Simulation summary

MgZnPt3Si (R3m, rhombohedral) / HSE06 hybrid DFT / E_form -0.79 eV/atom
AgCd2GaS4 (Pm, monoclinic) / DFT (PBEsol) / E_form -0.50 eV/atom
MnCoGe (P63/mmc, hexagonal) / SevenNet-l3i5 (machine-learned potential) / E_form -0.23 eV/atom
HgCd4S3Se2 (Imm2, orthorhombic) / SCAN (remark: doubtful: it includes the strain energy of another functional's geometry) / E_form -0.61 eV/atom
NiAuIn (Imma, orthorhombic) / DFT-LDA (remark: doubtful: it includes the strain energy of another functional's geometry) / E_form -0.14 eV/atom
Ca3Tl4Al2 (C2/m, monoclinic) / DFT (PBEsol) / E_form -0.30 eV/atom
Ti4RuPd (P4/mmm, tetragonal) / MACE-MPA-0 (machine-learned potential) / E_form -0.49 eV/atom
Cs2UO4 (Cmmm) / r2SCAN meta-GGA / E_form -2.74 eV/atom; vs measured: Cs2UO4 (I4/mmm): formation enthalpy -1928 kJ/mol (298.15 K)
Pt3AgCu4 (P2/m) / WC (remark: doubtful: it includes the strain energy of another functional's geometry) / E_form -0.08 eV/atom
2H-GeC / PET-MAD-S 1.6 (machine-learned potential) / E_form 0.36 eV/atom
Pt3Rh2Al (Cmmm, orthorhombic) / DFT (PBEsol) / E_form -0.38 eV/atom
VMoFe2As4 (Pm) / DFT (PBEsol) / E_form -0.30 eV/atom